DFT results

crystal, symmetry, system, theory, remark, surface formation energy [J/m^2]
Ge1 Ru1, "Pm-3m, no. 221", (1 1 0) face, r2SCAN, -, 1.32
ordered Rb0.5K0.5LaS2, "Pnma, no. 62", (1 0 0) face, r2SCAN+rVV10, -, 0.59
Lu1 Sb2 Sc1, "I4_1/amd, no. 141", (1 0 0) face, r2SCAN+rVV10, -, 0.75
Ge8 Mn9 Pd10, "Cm, no. 8", (1 1 -1) face, r2SCAN, -, 1.07
Cs1 Mo1 O7 Tc1, "Pmn2_1, no. 31", (1 1 0) face, r2SCAN+U+rVV10, -, 0.43
Ir4 Na1 O24 Sr7 Ta4, "P1, no. 1", (1 0 0) face, r2SCAN, -, 1.36
Ti3W3Re3Pd, P4/mmm, (111) surface, r2SCAN, -, 3.19
Al1 Mn2 O8 Sc3, "P4_332, no. 212", (2 1 0) face, r2SCAN, -, 1.60
Na2Ba3Sr3Ca2B6N12, R-3m, (0001) surface, r2SCAN, may be polar, 1.12
As1 K3 Se3 W1, "Pnma, no. 62", (0 1 1) face, r2SCAN, -, 0.21
Cs4 F9 Na1 O3 Sn1 W1, "P3m1, no. 156", (0001) face, r2SCAN, may be polar, 0.31
Fe1 Si1 W1, "Pnma, no. 62", (0 1 3) face, r2SCAN, -, 2.37
(C3AsN3F8)3(C3AsN3IF7), P1, (102) surface, r2SCAN+rVV10, -, 0.11
La3 Mg3 Ni2 Zn1, "P-62m, no. 189", "(21-31) face, spin-restricted", r2SCAN, -, 0.96
La2 O1 Sn1, "Cmcm, no. 63", (1 5 0) face, r2SCAN, -, 0.77
Rh1 Sn4 Sr1, "Cmcm, no. 63", (0 4 1) face, r2SCAN, -, 0.59
Ag8Ru8O27, P1, (001) surface, r2SCAN, -, 0.83
Mn15 N16 Tc1, "Im-3m, no. 229", (0 0 1) face, r2SCAN, -, 0.97
GeAs, C2/m, (100) surface, r2SCAN, -, 0.04
Ag1 Al3 Au2 Ti3, "Cmcm, no. 63", (3 1 2) face, r2SCAN, -, 1.13
defect chalcopyrite cadmium thioaluminate, -, (1 0 1) face, r2SCAN+rVV10, may be polar, 0.75
CaTiN2, P4/nmm, (201) surface, r2SCAN, -, 1.31
ZnWN2, R3m, (11-20) surface, r2SCAN, -, 2.55
As5 B4 Ga1, "I-4, no. 82", (3 1 2) face, r2SCAN, -, 1.18
Ag8PbMg16ZnGa6S32, P-42m, (110) surface, r2SCAN, may be polar, 0.58
B4 Nb3 Os1 Ti1 W1, "Pm, no. 6", (0 0 1) face, r2SCAN, -, 3.49
Cu2 O3 Si1, "P-42m, no. 111", (1 1 0) face, r2SCAN, -, 0.27
Au2 Cu1 Zr6, "Fmmm, no. 69", (0 1 1) face, PBEsol, -, 1.87
Cs2Hg2I4Br2·H2O, "Pc, no. 7", (0 1 0) face, r2SCAN+rVV10, -, 0.17
Ca7Bi2TeI6, P-31m, (10-12) surface, r2SCAN, -, 0.37
Rh2 Te1 Zn1, "Fm-3m, no. 225", (3 3 1) face, r2SCAN+rVV10, -, 0.73
Ni3 Sb3 Ti2, "Imm2, no. 44", "(1 1 0) face, spin-restricted", r2SCAN, -, 1.44